MgZn2Be3Te6 [I-42d]
functional: r2SCAN+rVV10
formation energy: -0.56 eV atom⁻¹

cubic SrC2 (strontium dicarbide) [#205]
functional: r2SCAN
formation energy: -0.10 eV atom⁻¹
expt.: SrC2 (tetragonal, I4/mmm): formation enthalpy = -84 kJ/mol